DFT results

Fe2Pt3Ni3 [P-4m2], neutral Ni-on-Fe antisite (next to 4 Ni and 8 Pt), under -2% of biaxial strain in the (001) plane, 32-atom cell, from the pure elements / SevenNet-l3i5 (machine-learned potential) / E_f: 0.55 eV
FeI3 [#162], C_i[0], supercell size: 24 atoms, chemical potential limit: Fe-rich / PET-OMat-S (machine-learned potential) (remark: doubtful: it includes the strain energy of another functional's geometry) / E_f: 2.21 eV
MgZnO2 [#8], V_Zn[0], biaxially strained by +3% in the (11-20) plane, supercell of 32 atoms, pure-element chemical potentials / SevenNet-0 (machine-learned potential) / E_f: 5.32 eV
Mg3ZnO4 [#221], V_Mg[0], supercell size: 32 atoms, reference: pure elements / DFT-LDA (remark: doubtful: it includes the strain energy of another functional's geometry) / E_f: 8.64 eV
Ga4ScAlAs6 [Cm], neutral H interstitial, 36-atom cell, from the pure elements / SevenNet-0 (machine-learned potential) / E_f: -0.05 eV
SiGe [#164], Ge_Si[0] (next to 4 Si), 32-atom supercell at -1.2% equibiaxial strain parallel to (0001), Si-rich growth conditions / GGA-PBEsol / E_f: -0.03 eV
Ti3Zn3N [#227], V_Ti[0], supercell size: 28 atoms, reference: pure elements / AM05 (remark: doubtful: it includes the strain energy of another functional's geometry) / E_f: 3.51 eV
PdAu [#166], V_Pd[0], supercell size: 32 atoms, chemical potential limit: Au-rich / GGA-PBEsol / E_f: 1.30 eV
Al2SeS [#160], S_i[0], supercell size: 28 atoms, reference: pure elements / PBE+D3(BJ) / E_f: -0.99 eV
Mo2SSe2Te [#156], Te_S[0], biaxially strained by +1.6% in the (0001) plane, supercell of 24 atoms, pure-element chemical potentials / PBE+D3(BJ) / E_f: 0.86 eV
sederholmite (NiSe), V_Se[0], supercell size: 32 atoms, chemical potential limit: Ni-rich / r²SCAN / E_f: 0.73 eV
PdPtCd4Zn2 [#25], V_Cd[0] (site 1 of 4), supercell size: 32 atoms, reference: pure elements / GGA-PBE / E_f: 0.66 eV
CsSi [#63], B_i[0], supercell size: 36 atoms, chemical potential limit: Cs-rich / optB88-vdW (remark: doubtful: it includes the strain energy of another functional's geometry) / E_f: 1.21 eV
WRu3O8 [P2/m], neutral C interstitial, 24-atom cell, from the pure elements / AM05 (remark: doubtful: it includes the strain energy of another functional's geometry) / E_f: 2.96 eV
InGa4Sb5 [#8], V_Sb[0] (site 2 of 5), supercell size: 30 atoms, reference: pure elements / GGA-PBEsol (remark: doubtful) / E_f: 2.62 eV
KReO4 [#15], H_i[0], supercell size: 24 atoms, reference: pure elements / DFT-LDA (remark: doubtful: it includes the strain energy of another functional's geometry) / E_f: 0.85 eV